Q: What does optPBE-vdW give for Cu2ScInS4 (P2221)?
A: The computed band gap is 1.00 eV.

Task: estimate the DD-r²SCANH result for Ca2MnO3 (Immm) (+3.6% uniaxial strain along [010]).
Answer: computed band gap 4.79 eV

Task: estimate the HSE06 result for Ti7Co (Im-3m).
Answer: computed band gap 0.00 eV

Q: What does HSE06 give for Rb2AgTlF6 (C2/m) (+1% uniaxial strain along [100])?
A: The computed band gap is 2.67 eV.

Q: What does PBEsol+DMFT give for CrFCl2 (Immm) (+1% biaxial strain in the (001) plane)?
A: The computed band gap is 2.08 eV.

Task: estimate the HSE06 result for ScTaO4 (scandium tantalate) (P1).
Answer: computed band gap 4.87 eV

Task: estimate the HSE06 result for HgSnBi2 (Fm-3m) (at 3 GPa).
Answer: computed band gap 0.00 eV

Task: estimate the LAK result for BaCuZn3 (Pm-3m).
Answer: computed band gap 0.00 eV

Q: What does evGW0@PBEsol give for Cd6TiO8 (Fm-3m) (at 2 GPa)?
A: The computed band gap is 1.19 eV.

Task: estimate the MVS result for NpRu2Si2 (I4/mmm).
Answer: computed band gap 0.00 eV

Q: What does r²SCANh give for SrIn2SnO6 (R-3)?
A: The computed band gap is 3.75 eV.

Q: What does HSE06 give for LiAgAl2Sn2Se8 (Imm2) (+1.5% uniaxial strain along [001], other dimensions held)?
A: The computed band gap is 0.80 eV.

Q: What does HSE06 give for Sr2Mg2SiGe (Pmc21)?
A: The computed band gap is 0.38 eV.

Q: What does vdW-DF2 give for CrWP8 (C2)?
A: The computed band gap is 0.00 eV.

Q: What does HSE06 give for TaPt2Al3 (P4/mmm)?
A: The computed band gap is 0.00 eV.

Task: estimate the QSGW result for H2Cd2O3 (P-3m1).
Answer: computed band gap 3.16 eV